compound  symmetry  functional  remark  result
chalcopyrite lithium gallium telluride(110) surface  -  band alignment in G0W0 (on r2SCAN's bands)  about 0.3 eV less on a face of like energy  G0W0 ionization potential 6.52 eV; depth of the G0W0 quasiparticle conduction band edge below the vacuum level 3.57 eV; OER overpotential χ(O₂) supplied by the G₀W₀ valence band edge at pH 7 1.27 eV
AgCuAl2S4  I-4  DFT-HSE06  -  magnetic moment 0.00 μB/atom